Simulation summary

gas-phase dissociative ionization e⁻ + Ni(dmamp) → Ni⁺ + dmamp + 2 e⁻, dmamp: 1-dimethylamino-2-methyl-2-propoxo by PBE0-D3(BJ)//ωB97X-D3(BJ) (remark: not checked against measurements; the double hybrid and the other functionals disagree) => thermochemical threshold E<sub>th</sub>(0 K) 11.24 eV
the gas-phase dissociative ionization e⁻ + NiCl2(NMe3) → NiCl(NMe3)⁺ + Cl + 2 e⁻ by ωB97M-V//ωB97X-D3(BJ) (remark: not checked against measurements) => thermochemical threshold E<sub>th</sub>(0 K) 10.84 eV
gas-phase electron-impact dissociative ionization e + RuF(CO)<sub>4</sub> → Ru(CO)<sub>4</sub>⁺ + F + 2e by PBE0-D3(BJ)//ωB97X-D3(BJ) (remark: not checked against measurements) => thermochemical threshold E<sub>th</sub>(0 K) 10.87 eV
gas-phase dissociative electron attachment e⁻ + Sn(tBu)(NMe2) → Sn(NMe2)⁻ + tBu by B2GP-PLYP-D3(BJ)//ωB97X-D3(BJ) (remark: not checked against measurements) => thermochemical threshold E<sub>th</sub>(0 K) 1.35 eV
the gas-phase dissociative ionization e⁻ + CH3CO → CO⁺ + CH3 + 2 e⁻, parent molecule: acetyl radical by ωB97M-V//ωB97X-D3(BJ) (remark: not checked against measurements) => thermochemical threshold E<sub>th</sub>(0 K) 14.67 eV
gas-phase ion-pair formation e⁻ + BeMe → Be⁺ + CH3⁻ + e⁻ by B2GP-PLYP-D3(BJ)//ωB97X-D3(BJ) (remark: not checked against measurements) => thermochemical threshold E<sub>th</sub>(0 K) 11.25 eV
the gas-phase dissociative ionization e⁻ + AlHMeCl → AlMeCl⁺ + H + 2 e⁻ by ωB97M-V//ωB97X-D3(BJ) (remark: not checked against measurements) => thermochemical threshold E<sub>th</sub>(0 K) 10.45 eV
gas-phase ion-pair formation e⁻ + LaCp3 → LaCp2⁺ + Cp⁻ + e⁻ by r2SCAN-D4//ωB97X-D3(BJ) (remark: not checked against measurements) => thermochemical threshold E<sub>th</sub>(0 K) 6.99 eV